First-principles data

ZrSiO₄ (101) (zircon type)–Ir (111) interface / r2SCAN+rVV10 with HSE06 band edges / electron barrier 3.68 eV
Cr₃Si contact to Si (111) / r2SCAN with HSE06 band edges / electron barrier 0.472 eV / hole barrier 0.647 eV
cubic LaSn₃ (110)/cubic CdTe (110) contact / r2SCAN+rVV10 with HSE06 band edges (remark: this method failed a lab check: a barrier's change between two metals on one substrate) / electron barrier 0.0436 eV / hole barrier 1.25 eV
cubic TiN (100)/hexagonal BaAgP (101̄0) contact / r2SCAN+rVV10 with HSE06 band edges (remark: this method failed a lab check: a barrier's change between two metals on one substrate) / electron barrier 0.279 eV / hole barrier 0.456 eV